{"formula": "TiGeSi2N4O2", "sg": "P1", "xc": "PBE", "average distance between Ti and its 4 nearest neighbours [Å]": 1.892}
{"formula": "Sc2Ti2O7", "sg": "C2/m", "xc": "PBEsol", "average distance between Ti and its 4 nearest neighbours [Å]": 1.837}
{"formula": "HfZr2TiO8", "sg": "Pmm2", "xc": "PBE", "average distance between Ti and its 4 nearest neighbours [Å]": 1.992}